DFT results

a-InGaZnO (In:Ga:Zn = 1:2:1), Zn atom (bonded to 5 O; 4.00 Å from the defect) at an O vacancy (charge 0; the missing O was bonded to 2 Ga and 2 Zn; nearest metals Ga at 1.3 Å, Zn at 1.8 Å, Zn at 2.0 Å, Ga at 2.4 Å and Ga at 3.2 Å) / LAK on r2SCAN geometries (remark: such values missed their lab check; a learned potential made the glass; includes a lasting rearrangement of the glass) / quadrupole coupling C_Q of ⁶⁷Zn: 8.0 MHz
a-InGaZnO (In:Ga:Zn = 2:1:3), Zn atom (bonded to 4 O at 1.92 to 2.03 Å), quenched structure 7, no defects / HSE06 on r2SCAN geometries (remark: such values missed their lab check; a learned potential made the glass) / quadrupole coupling C_Q of ⁶⁷Zn: 24.6 MHz
amorphous indium zinc oxide with an atomic In:Zn ratio of 1:3, Zn atom (bonded to 4 O; 2.08 Å from the defect) at an O vacancy with one H 3.5 Å away (charge -1; as H on metal; the missing O was bonded to 1 In and 3 Zn; the metals nearest to the vacant site are Zn at 1.5 Å, Zn at 2.0 Å, Zn at 2.1 Å, In at 2.1 Å and In at 3.5 Å) / HSE06 on r2SCAN geometries (remark: such values missed their lab check; a learned potential made the glass; it may ionize in a larger cell; metals trap two of the electrons, and in HSE06 such forms are almost never as stable as charge +1; the sign means little, as η is near 1) / quadrupole coupling C_Q of ⁶⁷Zn: -30.9 MHz
amorphous indium zinc oxide with an atomic In:Zn ratio of 1:2, Zn atom (bonded to 4 O; 2.87 Å from the defect) at interstitial H (charge +1; as a hydroxyl; nearest metals Zn at 2.2 Å, In at 2.5 Å, In at 2.7 Å, Zn at 2.8 Å and Zn at 2.9 Å) / LAK on r2SCAN geometries (remark: such values missed their lab check; a learned potential made the glass) / quadrupole coupling C_Q of ⁶⁷Zn: 21.8 MHz
amorphous In-Zn oxide (In:Zn = 1:5), Zn atom (bonded to 4 O at 1.92 to 1.99 Å), defect-free, quenched sample 3 / HSE06 on r2SCAN geometries (remark: such values missed their lab check; a learned potential made the glass) / quadrupole coupling C_Q of ⁶⁷Zn: -9.8 MHz
a-InGaZnO (In:Ga:Zn = 1:3:6), Zn atom (neighbours O at 1.98, 2.03, 2.13 and 2.39 Å; H at 1.69 Å; nearest metal Zn at 2.84 Å; 1.69 Å from the defect) at interstitial H (charge -1; as H on metal; nearest metals Zn at 1.7 Å, Zn at 1.9 Å, Zn at 2.0 Å, Zn at 3.1 Å and Zn at 3.4 Å) / LAK on r2SCAN geometries (remark: such values missed their lab check; a learned potential made the glass; usually not the lowest form at this charge; includes a lasting rearrangement of the glass) / quadrupole coupling C_Q of ⁶⁷Zn: -19.6 MHz / field-gradient asymmetry η: 0.39
amorphous Ga-Zn oxide (Ga:Zn = 1:5), Zn atom (neighbours O at 1.89, 1.90 and 1.91 Å; nearest metal Ga at 2.88 Å; 2.32 Å from the defect) at an O vacancy (charge +2; the missing O was bonded to 1 Ga and 3 Zn; nearest metals Zn at 2.3 Å, Zn at 2.4 Å, Zn at 2.5 Å, Ga at 3.1 Å and Zn at 3.4 Å) / HSE06 on r2SCAN geometries (remark: such values missed their lab check; a learned potential made the glass; includes a lasting rearrangement of the glass) / quadrupole coupling C_Q of ⁶⁷Zn: 55.6 MHz / field-gradient asymmetry η: 0.19
a-InGaZnO (In:Ga:Zn = 2:1:2), Zn atom (bonded to 4 O; 2.61 Å from the defect) at an O vacancy (charge 0; the missing O was bonded to 2 In and 1 Zn; nearest metals In at 1.9 Å, Zn at 2.3 Å, Zn at 2.6 Å, In at 2.7 Å and Zn at 3.2 Å) / HSE06 on r2SCAN geometries (remark: such values missed their lab check; a learned potential made the glass; it may ionize in a larger cell; the sign means little, as η is near 1) / quadrupole coupling C_Q of ⁶⁷Zn: -19.2 MHz
amorphous In-Zn oxide (In:Zn = 2:1), Zn atom (bonded to 4 O; 3.81 Å from the defect) at interstitial H (charge -1; as H on metal; nearest metals In at 1.8 Å, In at 1.9 Å, In at 3.0 Å, In at 3.4 Å and Zn at 3.7 Å) / DFT-r2SCAN (remark: such values missed their lab check; a learned potential made the glass; usually not the lowest form at this charge; includes a lasting rearrangement of the glass) / quadrupole coupling C_Q of ⁶⁷Zn: 13.8 MHz / field-gradient asymmetry η: 0.73
a-InGaZnO (In:Ga:Zn = 5:1:6), Zn atom (bonded to 4 O at 1.88 to 2.08 Å), quenched structure 5, no defects / HSE06 on r2SCAN geometries (remark: such values missed their lab check; a learned potential made the glass) / quadrupole coupling C_Q of ⁶⁷Zn: -22.4 MHz
amorphous Ga-Zn oxide (Ga:Zn = 1:1), Zn atom (bonded to 4 O; 2.51 Å from the defect) at an O vacancy (charge +2; the missing O was bonded to 2 Ga and 1 Zn; nearest metals Ga at 1.8 Å, Zn at 2.5 Å, Ga at 2.6 Å, Ga at 2.7 Å and Ga at 3.4 Å) / HSE06 on r2SCAN geometries (remark: such values missed their lab check; a learned potential made the glass; includes a lasting rearrangement of the glass) / quadrupole coupling C_Q of ⁶⁷Zn: -24.4 MHz
a-InGaZnO (In:Ga:Zn = 1:4:1), Zn atom (bonded to 5 O at 1.94 to 2.48 Å), quenched structure 4, no defects / DFT-r2SCAN (remark: such values missed their lab check; a learned potential made the glass) / quadrupole coupling C_Q of ⁶⁷Zn: 21.5 MHz / field-gradient asymmetry η: 0.47